DFT results

According to r2SCAN+rVV10, a single Mo adatom on Mo(110) with Bi in a quarter of its top layer (remark: the added element's arrangement is assumed) has a minimum adatom–Mo distance at the TS of the lowest-barrier hop of 2.25 angstrom, a hTS of the easiest hop (zero at the clean surface's outermost atom) of 0.68 angstrom, a q_Bader(TS), lowest-barrier hop of 0.04 e and an absolute Hirshfeld spin moment of the adatom at the saddle point of the easiest hop of 0.87 Bohr magnetons.